- non-crystalline In-Ga oxide of metal composition In:Ga = 1:5, Ga atom (bonded to 6 O at 1.95 to 2.08 Å), defect-free, quenched sample 7: HSE06 on r²SCAN geometries (remark: such values missed their lab check; a learned potential made the glass) ⁷¹Ga quadrupole coupling constant (C_Q) 15.2 MHz